SCAN+rVV10 run on hexagonal AlMoSiN (P6_3mc) finished: ΔHf = -0.09 eV atom⁻¹
GGA-PBEsol run on MgSiAs2 (Pna21) finished: cell volume per atom = 23.4 Å³/atom
PET-OMat-S (machine-learned potential) run on orthorhombic Ag2B (Pnnm) finished: cell volume per atom = 15.7 Å³/atom
r²SCAN run on tetragonal YCoAl5 (P4/mmm), ε_[100] = +2%, uniaxial finished: lattice constant c = 6.808 Å, density ρ = 3.879 g cm⁻³, avg. NN distance rNN = 2.609 Å, shortest Al–neighbor distance in the first coordination shell = 2.445 Å, maximum first-shell bond length around aluminum = 3.011 Å, ⟨ε⊥⟩ = -0.299 %
GGA-PBEsol run on monoclinic Al2C3 (C2/m) (remark: doubtful: it relaxed to a cell whose proportions differ from the given one's by over 8%) finished: θD^el = 916.6 K
GW (G0W0@r²SCAN) run on orthorhombic Ca2CdO3 (Immm) finished: calculated energy gap = 3.64 eV
r²SCAN run on tetragonal Ca4AsTe2Cl (I4/mmm) finished: cell volume per atom = 29.9 Å³/atom
HSE run on orthorhombic LaAuSe2 (Pnnm) finished: cell volume per atom = 28.8 Å³/atom
GGA-PBEsol run on C16 Zr2Ni (I4/mcm), +0.75% uniaxial strain along [110] (remark: without LO-TO splitting) finished: highest-frequency Γ mode without LO–TO splitting = 227 cm^-1
GFN1-xTB (tight binding) run on rhombohedral Sn2GeSi (R3m), -3% (0001) biaxial strain finished: E_strain = 16.99 meV atom⁻¹, mean in-plane stress (negative in compression) = -3.281 GPa
HSE run on tetragonal ZrZn2Si (P4/mmm) finished: θD^el = 444.9 K
vdW-DF run on orthorhombic SrAuZnSi2 (F222) finished: average DOS within approximately ±0.4 eV of the Fermi level = 0.252 states/eV per atom